Calculated properties

At the PW91 level, a two-dimensional structure of molybdenum sulfide selenide (remark: doubtful) shows an EA of 4.11 eV.
In experiments on SiO2 (amorphous), the electron affinity is 0.9 eV (298 K). At the SCAN level, the (001) surface of low cristobalite (silicon dioxide) (5.3 Å film) shows an EA of 4.65 eV.
According to GGA-PBEsol, the (001) surface of monoclinic GaO3Y [C2/m] (6.0 Å film) has an EA of 4.24 eV.
According to HSE, Ge_Te× in a sheet of gallium germanium telluride (24-atom cell) (remark: doubtful) has an EA of 4.37 eV.
As measured, GaP (F-43m) has an electron affinity of 3.7 eV. At the HSE06@PBE level, the (11-20) surface of wurtzite gallium(III) phosphide (3.9 Å film) shows an EA of 3.52 eV.
At the r²SCAN level, the (110) surface of zinc-blende HgSe [F-43m] (6.5 Å film) shows an EA of 4.59 eV.
At the r²SCAN level, the (010) surface of monoclinic AlGaN6Sc4 [C2/m] (13.8 Å film) shows an EA of 2.44 eV.
According to GGA-PBEsol, Sb_Se in a sheet of ordered AlTe0.5Se0.5 (1 in 9) (remark: doubtful) has an EA of 4.98 eV.